DFT results

1. sinoite (Si₂N₂O), complex of substitutional carbon on the nitrogen site and substitutional carbon on the nitrogen site, charge 0, spin 1, about C1 symmetry, nucleus: Si with 1 O at 1.63 Å, 2 N at 1.72 to 1.73 Å and 1 C at 1.81 Å, 1.81 Å from the atom with the most spin: PBEsol on HSE06 geometries (remark: the isotropic part lacks core polarization) isotropic ²⁹Si hyperfine coupling a 13.8 MHz, axial ²⁹Si hyperfine coupling b (A∥ = a + 2b) 0.49 MHz
2. 3C-SiC, substitutional zinc on the silicon site, 3C polytype, charge +1, spin 3/2, about Td symmetry, nucleus: Si with 4 C at 1.88 to 1.89 Å, 3.59 Å from the atom with the most spin, mean of 6 alike: PBEsol on HSE06 geometries (remark: the isotropic part lacks core polarization) isotropic ²⁹Si hyperfine coupling a 0.58 MHz, axial ²⁹Si hyperfine coupling b (A∥ = a + 2b) -0.08 MHz
3. zircon-type HfSiO₄, substitutional titanium on the hafnium site, charge +1, spin 1/2, about C1 symmetry, nucleus: Si with 4 O at 1.61 to 1.67 Å, 1.67 Å from the atom with the most spin: HSE06 (remark: the isotropic part lacks core polarization) isotropic ²⁹Si hyperfine coupling a 24.3 MHz, axial ²⁹Si hyperfine coupling b (A∥ = a + 2b) -0.83 MHz
4. Si, complex of substitutional gold and the manganese interstitial, charge -1, spin 5/2, about C3v symmetry, nucleus: Si with 3 Si at 2.32 Å and 1 Au at 2.33 Å, 4.84 Å from the atom with the most spin: DD-PBE0 on HSE06 geometries (remark: sensitive to the k-mesh; the isotropic part lacks core polarization) isotropic ²⁹Si hyperfine coupling a 3.18 MHz, axial ²⁹Si hyperfine coupling b (A∥ = a + 2b) -0.15 MHz
5. zinc-blende Si₀.₅Ge₀.₅, substitutional mercury on the silicon site, an ordered alloy, charge +1, spin 3/2, about Td symmetry, nucleus: Si with 4 Ge at 2.40 Å, 6.8 Å from the atom with the most spin, mean of 12 alike, the higher in isotropic coupling's size of 2 such: r2SCAN on HSE06 geometries (remark: the ground state is unsure; probably depends on the cell's size; sensitive to the k-mesh; the isotropic part lacks core polarization) isotropic ²⁹Si hyperfine coupling a 0.81 MHz, axial ²⁹Si hyperfine coupling b (A∥ = a + 2b) -0.20 MHz
6. zinc-blende GaP (F-43m), Si on Ga's site next to a vacancy of Ga, charge +1, spin 3/2, about Cs symmetry, nucleus: Si with 4 P at 2.26 to 2.29 Å, part of the defect, 5.97 Å from the atom with the most spin: PBEsol on HSE06 geometries (remark: the ground state is unsure; not a gapped ground state in this method; the isotropic part lacks core polarization) isotropic ²⁹Si hyperfine coupling a -1.54 MHz, axial ²⁹Si hyperfine coupling b (A∥ = a + 2b) -0.40 MHz
7. α-quartz SiO₂ (P3₂21, #154), substitutional rhenium on the silicon site, charge 0, spin 1/2, about C2 symmetry, nucleus: Si with 4 O at 1.60 to 1.63 Å, 3.13 Å from the atom with the most spin, mean of 2 alike: PBEsol on HSE06 geometries (remark: the isotropic part lacks core polarization) isotropic ²⁹Si hyperfine coupling a -5.41 MHz, axial ²⁹Si hyperfine coupling b (A∥ = a + 2b) -0.92 MHz
8. cubic BN, complex of substitutional silicon on the boron site and a boron vacancy, charge -1, spin 1/2, about Cs symmetry, nucleus: Si with 4 N at 1.62 to 1.74 Å, part of the defect, 3.97 Å from the atom with the most spin: r2SCAN on HSE06 geometries (remark: the isotropic part lacks core polarization) isotropic ²⁹Si hyperfine coupling a -1.32 MHz, axial ²⁹Si hyperfine coupling b (A∥ = a + 2b) -0.64 MHz
9. beta-Si₃N₄, complex of substitutional hafnium on the silicon site and substitutional hafnium on the silicon site, charge -1, spin 1/2, about C1 symmetry, nucleus: Si with 4 N at 1.67 to 1.76 Å, 2.99 Å from the atom with the most spin: DD-PBE0 on HSE06 geometries (remark: the isotropic part lacks core polarization) isotropic ²⁹Si hyperfine coupling a -11.2 MHz, axial ²⁹Si hyperfine coupling b (A∥ = a + 2b) -0.40 MHz
10. zircon-type ZrSiO₄, complex of substitutional fluorine on the oxygen site and substitutional fluorine on the oxygen site, charge +1, spin 1/2, about C2 symmetry, nucleus: Si with 4 O at 1.61 to 1.63 Å, 3.6 Å from the atom with the most spin, mean of 2 alike: PBEsol on HSE06 geometries (remark: this charge is never the stable one; the isotropic part lacks core polarization) isotropic ²⁹Si hyperfine coupling a -0.38 MHz, axial ²⁹Si hyperfine coupling b (A∥ = a + 2b) -0.89 MHz